Computed values

| Crystal | Case | Theory | Remark | Ge 3d5/2 core-level binding energy (CLBE, from the surface's pre-adsorption vacuum level, aligned to one measured peak) [eV] | EB(Ge 3d5/2) − EB(substrate Ge 3d5/2) [eV] | Initial-state contribution to the substrate-referenced germanium 3d5/2 binding-energy shift [eV] | Core-hole screening contribution to the Ge 3d5/2 BE shift relative to the substrate signal [eV] |
|---|---|---|---|---|---|---|---|
| bare Ge(100), with buckled dimers (p(2×2)) | surface Ge atom (bonded to 4 Ge, and to Al of the adsorbate; 1.6 Å below the adsorbate-free surface's top heavy atom) beside intact adsorbed AlMe3, coverage 0.78 per nm² | r2SCAN ΔSCF on r2SCAN+rVV10 geometries | its lab check passed, but had no case like this; a 3p hole stands in for the 3d one; at best metastable, as a reacted form is lower | 34.00 | 0.20 | 0.24 | -0.04 |